Computed values

Crystal & Symmetry & Case & Functional & Energy relative to the unstrained cell [meV/atom] & Uniaxial stress, positive in tension [GPa] \\
\hline
barium titanium niobium oxide (BaTiNb$_{2}$O$_{8}$) & P-3m1 & +3% uniaxial strain along [11-20], other dimensions held & rev-vdW-DF2 & 6.238 & 3.738 \\